GGA-PBE predicts that GeSn2N4 [I-42d] has a me* of 0.09 m_e.
PET-OMat-S (machine-learned potential) predicts that BiInAu3Ag [P-6m2] (remark: without LO-TO splitting) has an ω_max(Γ) of 137 cm^-1.
GGA-PBE predicts that NbRb3O8 [I-42m] (at the lattice parameters of K3NbO8) has a calculated Eg (direct) of 3.086 eV.
WC predicts that V3MnLi2O8 [R3m] (pressure: 8 GPa) (remark: doubtful: the gap is so narrow that the bands may be crossed or inverted) has a calculated E_gap of 0.14 eV.